Computed values

SiI3CH2CHCH2* → CH2CHCH2* + SiI3* on Co/Si-terminated CoSi2(110) | harmonic transition-state theory on r²SCAN+rVV10//rev-vdW-DF2 (remark: the same calculation in rev-vdW-DF2 missed its lab check on barriers) | log10 of the rate constant of the forward reaction in s⁻¹ at 200 °C -0.4 | log10 of the rate constant of the forward reaction in s⁻¹ at 300 °C 2.1 | log10 of the rate constant of the forward reaction in s⁻¹ at 400 °C 3.9 | common logarithm of the rate constant of the back reaction in s⁻¹ per site, at 300 °C and unit coverages -7.3 | log10 of the fraction of gas-phase collisions with the surface that lead to reaction at 300 °C -1.2
baddeleyite-type HfO2, Sc substitutional on Hf adjacent to an In substitutional on Hf, charge -1, spin 1/2, about C1 symmetry, nucleus: O with 2 Hf at 2.02 to 2.09 Å and 1 In at 2.10 Å, 2.67 Å from the atom with the most spin | HSE06 hybrid DFT (remark: a lower, rearranged state exists) | atomic p spin population ρ_p (PAW sphere) 0.026 electrons
bare Cu(111) surface, intact adsorbed (3-dimethylaminopropyl)dimethylindium, adsorption density 1.14 nm⁻² | r²SCAN on r²SCAN+rVV10 geometries (remark: partly dissociated, with a bond stretched by over 18%; at best metastable, as a reacted form is lower) | post-adsorption work function φ 4.04 eV
[ScF3(OH)(H2O)2]⁻ anion in water, singlet with an octahedral ligand arrangement | B3LYP-D4/C-PCM with 12 explicit outer waters | mean distance from scandium to the coordinated fluorine atoms 2.006 Å | mean Sc–OH bond distance 2.034 Å | average Sc–O distance to the coordinated water molecules 2.268 Å | H-bond count with outer waters (solute as donor) 5 | hydrogen-bond number N_HB (donor: outer waters, acceptor: solute) 7
TaB2 (P6/mmm, hexagonal), Ni hopping between interstitial positions | PBEsol on r²SCAN geometries (remark: not checked against measurements; a lower path may be missing) | activation energy for migration within the (001) plane 2.99 eV | migration barrier in all three dimensions 3.06 eV | dissolution energy of Ni at the rate-limiting saddle point (reference: bulk nickel) 7.30 eV | direct interstitial hopping barrier (no intermediate substitutional configuration) 0.27 eV
Ag (Fm-3m), Pt migration by the vacancy mechanism, path: the lowest for long-range travel, on Ag's site, paired with a vacancy of Ag | DFT (PBEsol) (remark: a rival form or path lies close; this method missed its lab check) | migration volume (positive if pressure raises the barrier) 2.8 Å³ | minimum ∂E_m/∂ε_biax over orientations, (111) plane, tensile strain positive -32 meV/% | maximum ∂E_m/∂ε_biax over orientations, (111) plane, tensile strain positive -16 meV/% | min. dE_m/dε over orientations (uniaxial stress ∥ [100], tensile ε > 0) -71 meV/% | largest (most positive) strain coefficient of the migration energy among orientations, under uniaxial tension along [100] 31 meV/%
ordered InAs0.25P0.75 (P-43m, cubic), Pd interstitial, alloy with ordered site occupancies, growth conditions best suited to forming the defect, μ_Pd − μ_Pd(elemental) = -0.83 eV | r²SCAN+rVV10 with HSE06 band edges (remark: a lower state may be missing; the defect may not keep this charge in a larger cell; not checked against measurements) | formation energy in the +2 charge state with the Fermi level at the valence band maximum 1.68 eV
zincblende GaAs (F-43m, cubic), Ga vacancy defect adjacent to a N substitutional on As, -1 charge state, C_3v configuration | PBEsol at r²SCAN's lattice (remark: the ground state's spin is unsure; the cell may be too small) | mean bond length d_N–Ga from the defect N to its 3 nearest Ga atoms (64-atom host supercell, 1×1×1 k-mesh) 1.924 Å
gaseous GaMe2(PH3), name: dimethyl(phosphine)gallium | ωB97M-V//ωB97X-D3(BJ) | Ga(4p) character of the attached electron's orbital after anion fragmentation 33 % | Ga(4s) character of the attached electron's orbital after anion fragmentation 30 % | C(2p) character of the attached electron's orbital after anion fragmentation 16 % | H(1s) character of the attached electron's orbital after anion fragmentation 6 % | C(2s) character of the attached electron's orbital after anion fragmentation 4 % | portion of the attached electron's MO in the fragmented anion not spanned by the occupied free-atom shells 8 %
gas-phase ligand-exchange reaction Al(CH3)2Cl + TiCl4 → Al(CH3)Cl2 + Ti(CH3)Cl3 | CCSD(T)//ωB97X-D3(BJ) (remark: not checked against measurements; part of the path wasn't followed, so the barrier may be higher; its basis overbinds saddles with such heavy atoms, so the barrier is probably too low) | activation enthalpy ΔH‡ at 298 K relative to separated reactants (singlet pathway) 1.2 kJ mol⁻¹
wurtzite ZnO (P63mc, hexagonal), Na substitutional on Zn adjacent to a N substitutional on O, charge +4, C1 symmetry, local vibrational mode: the 3rd highest of 5 found about its light atoms | HSE06 at r²SCAN's lattice (remark: its lab check passed, but had no case like this; further local modes may be missing) | harmonic vibrational frequency 868 cm^-1
the reaction AlH2Cl* → AlH2* + Cl* on Al-terminated D023-ZrAl3(110) | RPBE//rev-vdW-DF2 | activation energy from the adsorbed reactant 0.39 eV | E_TS − E(gas-phase reactant) -1.31 eV
N migration toward the interior of molybdenum at its stepped (321) surface, N coverage 5.4 nm⁻² (3 per cell), least strongly bound atom, lowest-energy subsurface site at depth ≤ 2.15 Å → lowest-energy site at depth 2.15–4.3 Å, others stay on the surface | BEEF-vdW on rescaled rev-vdW-DF2 geometries (remark: not checked against measurements) | ZPE-uncorrected overall barrier 1.57 eV
pristine Ni(111), band of the symmetric Ni-Mo stretch of Mo bonded to Cl, three Ni and two O (mixed with the motion of the slab's own bonds; one mode per cell) at the reacting site after the step MoO2Cl2 → MoO2Cl* + Cl*, 0.8 nm² surface cell | DFT (PBEsol) (remark: not checked against measurements; the product may have lower forms) | IR intensity per cell with the field normal to the surface 0.5 km/mol
the gas-phase dissociative electron attachment e⁻ + Sc(tBu)Cl2 → Sc(tBu)Cl⁻ (rearranged) + Cl | ωB97M-V//ωB97X-D3(BJ) (remark: not checked against measurements) | 0 K thermochemical threshold energy 4.45 eV
cristobalite-like GeSe2 (I-42d, tetragonal), P interstitial, chemical potentials referenced to the elemental phases | HSE06 hybrid DFT (remark: a lower state may be missing; not checked against measurements) | formation energy in the +3 charge state with the Fermi level at the valence band maximum 0.78 eV
a-GaZnO (Ga:Zn = 5:1), O atom (bonded to 3 Ga at 1.83 to 1.91 Å), quenched sample no. 8, free of defects | LAK on r²SCAN geometries (remark: such values missed their lab check; a learned potential made the glass) | ¹⁷O quadrupole coupling C_Q (eQV_zz/h) 5.10 MHz
free-standing (011) slab of polar orthorhombic (Pca21) ZrO2 with 8 cation layers, polar c axis, NH2⁻ groups added to the positive face and H⁺ ions to the negative face, 1 of each per 38 Å² surface cell | one-shot HSE06 on r²SCAN+rVV10 orbitals and geometries (remark: not checked against measurements; the bare film is only metastable) | NH3 uptake energy of the bare film, normalised to the number of charge pairs placed on its faces (negative if favourable) -1.773 eV
a-InZnO (In:Zn = 1:3), Zn atom (bonded to 4 O; 3.39 Å from the defect) at interstitial H (charge +1; as a hydroxyl; nearest metals Zn at 2.3 Å, Zn at 2.5 Å, Zn at 2.5 Å, Zn at 2.5 Å and In at 2.6 Å) | r2SCAN meta-GGA (remark: not checked against measurements; a learned potential made the glass; without the cell's charged background, about 0.2 eV higher per unit of positive charge; with the core hole its sign may differ) | initial-state zinc 1s core-electron binding energy minus its mean value in the film without defects 0.00 eV | initial-state Zn 1s core-level shift (CLS) from the same atom's binding energy in the pristine structure 0.06 eV
rutile TiO2, Ta substitutional on Ti, charge 0, spin 1/2, about C2v symmetry, nucleus: Ti with 6 O at 2.00 to 2.03 Å, with the most spin | HSE06 hybrid DFT (remark: hardly checked against measurements for such a metal; the defect's images may have set the spin's place; much of the isotropic part may be the PAW potential's error; the orbital term is left out, and may be large) | ⁴⁷Ti Fermi contact term a_iso 28.8 MHz
anatase TiO2 with 1 Er for Ti and 1 interstitial H in 16 formula units, lowest arrangement found, stress-free, space group Pm | DD-PBE0 on r²SCAN+rVV10 geometries (remark: not checked against measurements; 4f levels left out) | calculated bandgap 3.6 eV
Pmc2₁ MgZnO2 with an Ce-for-Zn substitution level of 3.12% (6.6×10²⁰ cm⁻³), ordered alloy supercell, periodic charge-neutral doping, pristine r2SCAN lattice constants, SOC not included | TASK on r²SCAN geometries (remark: not checked against measurements) | ε_F − ε_c 0.652 eV
Cd(OH)(H2O)2–SeH + H2O (aqueous Cd–Se cleavage, CdSe cluster model), extra explicit H2O: 3, medium: pure water, reaction: hydrolysis | B3LYP-D4/C-PCM (remark: this method missed its lab check; the metal has fewer neighbors than in many solids, so may react far more easily than its film; the metal may hold too few waters; ωB97M-V's barriers on metals are below measured ones) | free energy difference at 25 °C between the two points that fix the ωB97M-V barrier (upper minus lower) 68.2 kJ mol⁻¹
lone Ta adatom at a step of Ir(100) whose edge runs along a close-packed row | transition-state theory on r²SCAN+rVV10 (remark: this method missed its lab check on barriers) | hopping rate per path along the step edge, at its foot, at 25 °C 6.6e-06 s⁻¹ | hopping rate per path along the step edge, at its foot, at 100 °C 0.024 s⁻¹ | hopping rate per path along the step edge, at its foot, at 250 °C 270 s⁻¹ | hopping rate per path along the step edge, at its foot, at 400 °C 48000 s⁻¹
single ruthenium adatom at the W-substituted A step (square microfacet) of Ru(0001), W in every third edge site | DFT (PBEsol) (remark: the same calculation in r2SCAN+rVV10 missed its lab check on metal adatoms; the added element's arrangement is assumed) | adsorption energy at the step foot, relative to the free atom (negative = bound) -7.557 eV
the reactant complex of the gas-phase protolysis Mo(OH)2Cl3 + H2O → Mo(OH)3Cl2 + HCl, doublet | r²SCAN-D4//ωB97X-D3(BJ) (remark: not checked against measurements) | enthalpy relative to the separated reactants at 298 K -62.7 kJ mol⁻¹
pseudomorphic Si0.5Ge0.5/Si(001), Ge atom (bonded to 2 Si at 2.42 to 2.47 Å and 1 Ge at 2.45 Å; 2.1 Å from the defect's centre; 6.4 Å into the Si0.5Ge0.5 from the interface) at a Ge vacancy (charge -1; spin moment 1 μB; 7.8 Å into the Si0.5Ge0.5 from the interface) in a stack | r²SCAN ΔSCF on HSE06 geometries (remark: atoms' shifts narrowly missed their lab check; one small model of the interface; the mean of any spin-split line) | Ge 2p chemical shift relative to the same atom in the absence of the defect -0.82 eV
gas-phase dissociative electron attachment e⁻ + IrCp(CO)(thf) → IrCp(thf)⁻ (as loosely held pieces) + CO, thf: tetrahydrofuran | r²SCAN-D4//ωB97X-D3(BJ) (remark: not checked against measurements; a ground state's spin is unsure) | 0 K thermochemical threshold energy 2.81 eV
In_i near the a-Al2O3/a-InGa3Zn2O8 interface, site in a-Al2O3 at 4.9 Å from interface no. 2, coordinated by 5 O in the +3 state and by 2 O in the +1 state | HISS (remark: one site in one model; a metastable level in HSE06; includes a wider rearrangement of the stack; the defect moves or rebonds away from this site; the same calculation in HSE06 missed its lab check) | E_t − E_v (+2/+1), a-InGa3Zn2O8 3.63 eV
clean rutile GeO2(110), ordered monolayer of the alcohol C8H18O (R-OH → RO* + H*, R = octyl, H* on a surface anion), surface density 2.8 molecules per nm², 1 in each cell | BEEF-vdW on rev-vdW-DF2 geometries (remark: this kind of calculation missed its lab check; sensitive to the slab's thickness; such changes were mostly too negative) | work function change upon coating (vacuum level shift, no band bending) -1.60 eV
AlN in the flat-layer P6_3/mmc-type hexagonal structure (planarity imposed), with Mg on 8.33% and Hf on 8.33% of cation sites, in-plane cell vectors of the wurtzite phase's (0001) plane scaled by +3% biaxial strain, one special quasi-random Al40Mg4Hf4N48 cell | DFT (PBEsol) (remark: not checked against measurements) | cell length a 3.275 Å | unit-cell edge c 4.324 Å
(0001) face of beta-Si3N4 carrying 6.0 OH sites and 6.0 NH sites per nm², band of the N-H stretch of hydrogen-bonded NH bonded to two Si (one mode per cell) at the reacting site after the step O-H* + Hf(NMe2)4 → O-Hf(NMe2)3* + HNMe2, 1.5 nm² surface cell | rev-vdW-DF2 (remark: not checked against measurements; the product may have lower forms) | IR intensity per cell with the field normal to the surface 36 km/mol